Computed values

clean (0001) surface of ruthenium, Cl atom (bonded to 3 Ru of the surface; one of 2 alike) of reacted Cl2 (split into 2 × Cl (on Ru)), adsorbed at an areal density of 0.99/nm² | r2SCAN ΔSCF on r2SCAN+rVV10 geometries (remark: not checked against measurements; other products may be lower) | core-level Cl 2p3/2 binding-energy shift (relative to Cl bonded to Cl in gaseous Cl2, after adding the adsorbate-free surface's work function): -4.04 eV | initial-state part of the Cl 2p3/2 shift (relative to Cl bonded to Cl in gaseous Cl2, after adding the adsorbate-free surface's work function): -0.20 eV | final-state (screening) part of the Cl 2p3/2 shift (relative to Cl bonded to Cl in gaseous Cl2, after adding the adsorbate-free surface's work function): -3.84 eV
bare α-Al2O3(0001), Cl atom (bonded to Ti, and to Al of the surface; Cl-Ti 2.66 Å, Cl-surface Al 2.21 Å; one of 2 alike) of intact adsorbed TiCl4, coverage 0.73 per nm² | r2SCAN ΔSCF on r2SCAN+rVV10 geometries (remark: not checked against measurements; partly dissociated, with a bond stretched by over 18%) | core-level Cl 2p3/2 binding-energy shift (relative to Cl bonded to Ti in gaseous TiCl4): -1.86 eV | initial-state part of the Cl 2p3/2 shift (relative to Cl bonded to Ti in gaseous TiCl4): -1.06 eV | final-state (screening) part of the Cl 2p3/2 shift (relative to Cl bonded to Ti in gaseous TiCl4): -0.80 eV
bare Si(100) in the p(2×2) buckled-dimer reconstruction, Cl atom (bonded to Hf, and to Si of the surface; one of 2 alike) of intact adsorbed HfCl4, adsorbed at an areal density of 0.85/nm² | r2SCAN ΔSCF on r2SCAN+rVV10 geometries (remark: not checked against measurements; at best metastable, as a reacted form is lower) | core-level Cl 2p3/2 binding-energy shift (relative to Cl bonded to Hf in gaseous HfCl4): -1.21 eV | initial-state part of the Cl 2p3/2 shift (relative to Cl bonded to Hf in gaseous HfCl4): 0.96 eV | final-state (screening) part of the Cl 2p3/2 shift (relative to Cl bonded to Hf in gaseous HfCl4): -2.17 eV
amorphous InGaZnO4 with 6.9 OH groups/nm², Cl atom (bonded to Ta, and to Zn of the surface) of intact adsorbed TaCl5, adsorbed at an areal density of 0.86/nm² | PBEsol ΔSCF on r2SCAN+rVV10 geometries (remark: not checked against measurements; one small patch, and a learned potential made the glass; the surface is metastable, as it has a lower form; at best metastable, as a reacted form is lower; a bond of the surface opens) | core-level Cl 2p3/2 binding-energy shift (relative to Cl bonded to Ta in gaseous TaCl5, 2.32 Å from its heavy neighbour): -1.89 eV
α-cristobalite SiO2(101) slab with single (Q3) silanols at a coverage of 4.9 nm⁻², Cl atom (in Cl3HfMgO; bonded to Hf) of the adsorbed product of the step Mg-O-H* + HfCl4 → Mg-O-HfCl3* + HCl (earlier: MgCp2 binds at O-H and loses Cp as CpH, then H2O replaces the grafted group's Cp with OH, releasing CpH), adsorbed at an areal density of 0.61/nm² | r2SCAN ΔSCF on r2SCAN+rVV10 geometries (remark: not checked against measurements; the product may have lower forms) | core-level Cl 2p3/2 binding-energy shift (relative to Cl bonded to Hf in gaseous HfCl4): -1.26 eV | initial-state part of the Cl 2p3/2 shift (relative to Cl bonded to Hf in gaseous HfCl4): -0.84 eV | final-state (screening) part of the Cl 2p3/2 shift (relative to Cl bonded to Hf in gaseous HfCl4): -0.42 eV
hydroxylated monoclinic HfO2(001), with 7.6 bridging OH per nm², Cl atom (in ClMoO2; bonded to Mo; accepting an H bond from O) of the adsorbed product of the step O-H* + MoO2Cl2 → O-MoO2Cl* + HCl, coverage 0.95 per nm² | HSE06 ΔSCF on r2SCAN+rVV10 geometries (remark: not checked against measurements; the product may have lower forms) | core-level Cl 2p3/2 binding-energy shift (relative to Cl bonded to Mo in gaseous MoO2Cl2): -2.86 eV
clean (110) surface of molybdenum, Cl atom (in Cl2Mo; bonded to Mo, and to 2 Mo of the surface) of the adsorbed product of the step MoCl3* → MoCl2* + Cl* (earlier: MoCl5 dissociates at its bond to Cl, then the fragment gives Cl to the face), adsorbed at an areal density of 0.89/nm² | r2SCAN ΔSCF on r2SCAN+rVV10 geometries (remark: not checked against measurements; the product may have lower forms) | core-level Cl 2p3/2 binding-energy shift (relative to Cl bonded to H in gaseous HCl, after adding the adsorbate-free surface's work function): -3.26 eV | initial-state part of the Cl 2p3/2 shift (relative to Cl bonded to H in gaseous HCl, after adding the adsorbate-free surface's work function): 0.99 eV | final-state (screening) part of the Cl 2p3/2 shift (relative to Cl bonded to H in gaseous HCl, after adding the adsorbate-free surface's work function): -4.25 eV
amorphous Si3N4 with NH2 and NH surface densities of 4.3 and 4.3 nm⁻², respectively, Cl atom (bonded to Si; accepting 2 H bonds from N; one of 2 alike) of intact adsorbed SiCl4, adsorbed at an areal density of 0.86/nm² | PBEsol ΔSCF on r2SCAN+rVV10 geometries (remark: not checked against measurements; one small patch, and a learned potential made the glass; the surface is metastable, as it has a lower form; a bond of the surface opens) | core-level Cl 2p3/2 binding-energy shift (relative to Cl bonded to Si in gaseous SiCl4): -4.64 eV
clean anatase TiO2(101) surface, Cl atom (in Cl3Hf; bonded to Hf, and to Ti of the surface; one of 2 alike) of the adsorbed product of the step HfCl4 → HfCl3* + Cl*, adsorbed at an areal density of 0.86/nm² | PBEsol ΔSCF on r2SCAN+rVV10 geometries (remark: not checked against measurements; the product may have lower forms) | core-level Cl 2p3/2 binding-energy shift (relative to Cl bonded to Hf in gaseous HfCl4): -2.38 eV
clean (010) face of orthorhombic NiSi (Pnma, shortest axis b), Cl atom (bonded to Si of the surface) of reacted WOCl4 (split into Cl3OW (on Ni and Si) and Cl (on Si)), adsorbed at an areal density of 0.89/nm² | PBEsol ΔSCF on r2SCAN+rVV10 geometries (remark: not checked against measurements; the thin slab distorts; the surface is metastable, as it has a lower form; other products may be lower) | core-level Cl 2p3/2 binding-energy shift (relative to Cl bonded to W in gaseous WOCl4, after adding the adsorbate-free surface's work function): -2.81 eV
(2×2) phase of fcc-site O on Ir(111) at 1/4 ML coverage, Cl atom (bonded to Ir of the surface; one of 3 alike) of reacted GeCl4 (split into ClGe (on Ir) and 3 × Cl (on Ir)), adsorbed at an areal density of 0.98/nm² | RPBE ΔSCF on r2SCAN+rVV10 geometries (remark: not checked against measurements; other products may be lower) | core-level Cl 2p3/2 binding-energy shift (relative to Cl bonded to Ge in gaseous GeCl4, after adding the adsorbate-free surface's work function): -3.90 eV
clean C54 TiSi2(001) surface, Cl atom (bonded to Hf, and to Ti of the surface; one of 3 alike) of intact adsorbed HfCl4, adsorbed at an areal density of 0.64/nm² | r2SCAN ΔSCF on r2SCAN+rVV10 geometries (remark: not checked against measurements; the thin slab distorts; the surface is metastable, as it has a lower form; partly dissociated, with a bond stretched by over 18%) | core-level Cl 2p3/2 binding-energy shift (relative to Cl bonded to Hf in gaseous HfCl4, after adding the adsorbate-free surface's work function): -3.28 eV | initial-state part of the Cl 2p3/2 shift (relative to Cl bonded to Hf in gaseous HfCl4, after adding the adsorbate-free surface's work function): -0.89 eV | final-state (screening) part of the Cl 2p3/2 shift (relative to Cl bonded to Hf in gaseous HfCl4, after adding the adsorbate-free surface's work function): -2.39 eV
clean (111) surface of rhodium, Cl atom (in Cl3Si; bonded to Si) of reacted SiCl4 (split into Cl3Si (on Rh) and Cl (on Rh)), adsorbed at an areal density of 1.01/nm² | PBEsol ΔSCF on r2SCAN+rVV10 geometries (remark: not checked against measurements; other products may be lower) | core-level Cl 2p3/2 binding-energy shift (relative to Cl bonded to Si in gaseous SiCl4, after adding the adsorbate-free surface's work function): -2.33 eV
clean (110) surface of tungsten, Cl atom (bonded to 3 W of the surface; one of 2 alike) of reacted Cl2 (split into 2 × Cl (on W)), adsorbed at an areal density of 0.88/nm² | RPBE ΔSCF on r2SCAN+rVV10 geometries (remark: not checked against measurements; other products may be lower) | core-level Cl 2p3/2 binding-energy shift (relative to Cl bonded to Cl in gaseous Cl2, after adding the adsorbate-free surface's work function): -3.48 eV
bare, unpassivated (110) RuAl, Cl atom (bonded to Al and 2 Ru of the surface; one of 2 alike) of reacted WCl6 (split into Cl4W (on Al and Ru) and 2 × Cl (on Al and Ru)), adsorbed at an areal density of 1.00/nm² | r2SCAN ΔSCF on r2SCAN+rVV10 geometries (remark: not checked against measurements; other products may be lower) | core-level Cl 2p3/2 binding-energy shift (relative to Cl bonded to W in gaseous WCl6, after adding the adsorbate-free surface's work function): -2.17 eV | initial-state part of the Cl 2p3/2 shift (relative to Cl bonded to W in gaseous WCl6, after adding the adsorbate-free surface's work function): 0.04 eV | final-state (screening) part of the Cl 2p3/2 shift (relative to Cl bonded to W in gaseous WCl6, after adding the adsorbate-free surface's work function): -2.21 eV
adsorbate-free CoSi2(111) cut to expose an intact Si-Co-Si sandwich layer, Cl atom (bonded to Si and Co of the surface) of reacted BCl3 (split into BCl2 (on Co and Si) and Cl (on Co and Si)), adsorbed at an areal density of 0.91/nm² | r2SCAN ΔSCF on r2SCAN+rVV10 geometries (remark: not checked against measurements; other products may be lower) | core-level Cl 2p3/2 binding-energy shift (relative to Cl bonded to B in gaseous BCl3, after adding the adsorbate-free surface's work function): -2.82 eV | initial-state part of the Cl 2p3/2 shift (relative to Cl bonded to B in gaseous BCl3, after adding the adsorbate-free surface's work function): 0.49 eV | final-state (screening) part of the Cl 2p3/2 shift (relative to Cl bonded to B in gaseous BCl3, after adding the adsorbate-free surface's work function): -3.31 eV
clean (111) surface of copper, Cl atom (bonded to 3 Cu of the surface; one of 2 alike) of reacted CCl4 (split into CCl2 (on Cu) and 2 × Cl (on Cu)), adsorbed at an areal density of 1.14/nm² | r2SCAN ΔSCF on r2SCAN+rVV10 geometries (remark: not checked against measurements; other products may be lower) | core-level Cl 2p3/2 binding-energy shift (relative to Cl bonded to C in gaseous CCl4, after adding the adsorbate-free surface's work function): -3.70 eV | initial-state part of the Cl 2p3/2 shift (relative to Cl bonded to C in gaseous CCl4, after adding the adsorbate-free surface's work function): -0.59 eV | final-state (screening) part of the Cl 2p3/2 shift (relative to Cl bonded to C in gaseous CCl4, after adding the adsorbate-free surface's work function): -3.11 eV
clean (111) facet of bixbyite-structured In2O3, Cl atom (bonded to 3 In of the surface) of the adsorbed product of the step MoO2Cl2 → MoO2Cl* + Cl*, adsorbed at an areal density of 0.56/nm² | HSE06 ΔSCF on r2SCAN+rVV10 geometries (remark: not checked against measurements; the product may have lower forms) | core-level Cl 2p3/2 binding-energy shift (relative to Cl bonded to Mo in gaseous MoO2Cl2): -2.04 eV
clean monoclinic ZrO2(-111) slab, Cl atom (bonded to Hf, and to Zr of the surface; one of 2 alike) of intact adsorbed HfCl4, adsorbed at an areal density of 0.75/nm² | PBEsol ΔSCF on r2SCAN+rVV10 geometries (remark: not checked against measurements; partly dissociated, with a bond stretched by over 18%) | core-level Cl 2p3/2 binding-energy shift (relative to Cl bonded to Hf in gaseous HfCl4): -2.55 eV